{"formula": "pristine Ru(0001)", "case": "reaction [C4H9S]* + SiH3(NiPr2) → NiPr2* + [C4H9S]SiH3 (SiH3(NiPr2) = (diisopropylamino)silane) at a full inhibitor layer of butanethiol (bound by BuSH → C4H9S* + ½ H2; 5.7 per nm²), 1.57 nm² surface unit cell, gas-phase pressure of 10 Pa", "xc": "transition-state theory on rev-vdW-DF2//r²SCAN+rVV10", "remark": "not checked against measurements; from a constrained structure, not a true saddle; the final products' energy is unknown; with estimated vibrations", "log10 of net reaction events per site per second at 150 °C, disregarding competing reactions": -76.6, "log10 of net reaction events per site per second at 250 °C, disregarding competing reactions": -62.2, "log10 of net reaction events per site per second at 350 °C, disregarding competing reactions": -52.3}
{"formula": "alpha-quartz SiO2", "case": "interstitial fluorine (F_i), charge 0, spin 1/2, about C1 symmetry, nucleus: O with 2 Si at 1.68 to 2.04 Å, with the most spin", "xc": "r²SCAN on HSE06 geometries", "¹⁷O quadrupole coupling constant [MHz]": -11.8, "Voronoi spin population of the atom [electrons]": 0.763}
{"formula": "amorphous InGaZnO4 with a low mass density of 5.53 g cm⁻³", "case": "O atom (bonded to 2 In and 2 Ga; 3.88 Å from the defect) at an O vacancy holding two H (charge +2; as one H on metal and a hydroxyl; the missing O was bonded to 2 In, 1 Ga and 1 Zn; nearest metals Ga at 1.7 Å, Zn at 2.0 Å, In at 2.6 Å, In at 2.9 Å and Ga at 3.1 Å)", "xc": "DFT-r2SCAN", "remark": "such values missed their lab check; a learned potential made the glass", "¹⁷O C_Q [MHz]": -2.46, "electric field gradient asymmetry parameter": 0.65}
{"formula": "monoclinic HfO2", "sg": "P21/c", "case": "vacancy of O next to interstitial H, charge -2, spin 1/2, on the O site with 4 Hf at a mean 2.20 Å, about C1 symmetry, nucleus: Hf with 6 O at 2.06 to 2.26 Å, 3.38 Å from the atom with the most spin", "xc": "DFT-HSE06", "remark": "hardly checked against measurements for such a metal; the orbital term is left out, and may be large; the isotropic part lacks core polarization", "Hf-177 isotropic HFCC [MHz]": 84.5, "dipolar ¹⁷⁷Hf hyperfine coupling constant T (A∥ = a_iso + 2T) [MHz]": 6.68}
{"formula": "otherwise H-passivated Si(001)-2×1 surface with rebonded SB steps", "case": "reaction Si2H6(g) → Si2H5* + H* (dissociative adsorption) at two neighbouring rebonded atoms at a step's foot (bare Si and bare Si), 4.73 nm² simulation cell", "xc": "r²SCAN+rVV10", "ΔZPE‡ (transition state minus adsorbed state) [eV]": -0.05, "change in the transition-state energy on including ZPE, versus separated reactants [eV]": -0.03, "ZPE contribution to the adsorption energy of the precursor state before reaction [eV]": 0.01, "ΔE_ZPE of the product state, referenced to the separated reactants [eV]": 0.05}